Ta2WMo2C5 [P3m1] ((0001)-plane biaxial strain: +3%) was studied in DFT (PBEsol), where its calculated band gap equals 0.00 eV. AlGaN2 [P3m1] ([1-100] axis strained uniaxially by -1.5%) was studied in DFT (PBE), where its static permittivity equals 9.6.